First-principles data

## non-crystalline Y$_{2}$O$_{3}$, reaction Y-O + HCl → Y-Cl + H-O of one molecule with one Y-O bond, at one 2.32 Å bond picked for a low transition state, with the attacked Y bonded to 6 O, and the leaving O to 3 Y at angles of 96° and 131° to the bond, before the molecule comes
r²SCAN+rVV10 results
remark: a learned potential made the glass
q$_{Bader}$(attacked Y): 2.19 e
Bader charge on the leaving O atom: -1.45 e